Calculated properties

crystal & theory & cell volume per atom [Å³ per atom] \\
\hline
half-Heusler HfNiSi & r2SCAN & 15.8 \\